DFT results

Calculations on IrAl (CsCl prototype), Σ3 (112)[11̄0] symmetric tilt grain boundary, Ru on Ir site (optimal segregation site, A = 0.88 nm² per solute atom) with r²SCAN yield a shortest Ru-Al distance from the solute of 2.56 Å, a shortest Ru-Ir distance from the solute of 2.98 Å, a net atomic charge of the Ru solute (Bader) of -1.85 e and a volume of the Voronoi polyhedron around the Ru solute of 13.2 Å³.